Simulation summary

| formula | space group | case | theory | specific surface energy [J m⁻²] |
|---|---|---|---|---|
| trigonal Hf2VN3(10-10) surface | P-3m1 | slab thickness = 5.4 Å | SevenNet-l3i5 (machine-learned potential) | 2.10 |
| orthorhombic ZrGe(001) surface | Pnma | slab thickness = 8.1 Å | DFT-PBEsol | 1.57 |